Calculated properties

According to DFT (PBEsol), an As dopant on a Se site in ordered ZnS0.75Se0.25 (#25) (1/4 substitution) (remark: doubtful: the moment doesn't fit the electron count, so bands are partly filled on this k-mesh) has a total spin moment ms of the cell of 0.733 Bohr magnetons and a highest spin magnetic moment among all atomic sites of 0.151 Bohr magnetons.

At the DFT (PBE) level, a (110) slab of zinc-blende aluminum antimonide (8.8 Å thick) shows a surface energy per unit area of 0.54 J/m².

At the DFT (PBEsol) level, a (11-20) slab of SeSn3Te2 (#164) (8.9 Å thick) shows an electron affinity (EA) of 3.87 eV.

At the DFT (PBE) level, a (010) slab of ordered Zr0.5Hf0.5O2 (#11) (3.4 Å thick) shows an electron affinity (EA) of 2.79 eV.

According to DFT (PBE), Zn substituting for Sb in a sheet of BiSbSeTe2 (25% Zn) has a vertical distance between the top and bottom atoms of 7.206 Å, a mean distance between the dopant and its 6 nearest neighbours of 3.202 Å and a ΔA_atom/A_atom of -0.602 %.

At the PET-OMAD-S+D3(BJ) (machine-learned potential) level, ordered In0.625Ga0.375Te0.25Se0.25S0.5 (#156) shows a Hill shear modulus of 20.55 GPa, a Hill Young's modulus EH of 52.07 GPa, a c11 of 76.51 GPa, a c12 of 26.72 GPa, a c13 of 18.61 GPa and a c33 of 58.48 GPa.

According to PET-OMat-S (machine-learned potential), Sb substituting for As in zinc-blende GaAs (F-43m) (1 in 16) has a substitution energy E_sub of 0.55 eV.

According to PBEsol+D3(BJ), BaHgO2 (#166) has a heat of formation of -1.70 eV/atom.

At the DFT (PBEsol) level, a (110) slab of Cd2Zr (#139) (6.6 Å thick) shows a mean nearest-neighbour distance of 2.990 Å, a slab thickness between the outermost nuclei of 4.489 Å and a minimum interatomic distance of 2.978 Å.

According to PBE+D3(BJ), a sheet of NbMoSe4 (Pmma) (3 layers) has a near-Fermi-level density of states (DOS, window half-width ≈ 0.2 eV) of 0.627 states/eV per atom.

According to DFT (PBE), As2CoNi (#164) has a near-Fermi-level density of states (DOS, window half-width ≈ 0.2 eV) of 0.687 states/eV per atom and an average vF of 4.438 10⁵ m/s.

At the PBE+D3 level, BiSbTe2S (Cm) (remark: doubtful: it includes the strain energy of another functional's geometry) shows a mixing energy relative to BiSbTe3 and BiSbS3 in the R3m structure of 29.74 meV atom⁻¹.

At the DFT (PBE) level, a (100) slab of Pb6S5Se (#12) (6.4 Å thick) shows an electron work function of 4.19 eV.

At the DFT-LDA level, a (100)-oriented film of Al3CuLa (thickness ≈ 8 Å, Co substituted for the outermost Cu) shows an electron work function of 4.01 eV.

At the vdW-DF-cx level, a neutral Te-on-W antisite defect in ordered W0.5Mo0.5SeTe (#187) (24-atom supercell, elemental reference states) (remark: doubtful: it includes the strain energy of another functional's geometry) shows a formation energy of 4.32 eV.

At the DFT (PBEsol) level, a (100) slab of As2Pd2Sr (#129) (6.6 Å thick) shows an electron work function of 4.07 eV.